First-principles data

At the PBEsol level, Fe(SCN)2 (space group C2/m) (compare: mixture) shows a volume calculated with the PBEsol functional of 14.54 Å^3/atom and an E$_{form}$ at the PBEsol level of 0.133 eV/atom.
According to PBEsol, GeBO$_2$ (space group #5) (compare: mixture) has a volume calculated with the PBEsol functional of 14.90 Å^3/atom and an E$_{form}$ at the PBEsol level of -1.734 eV/atom.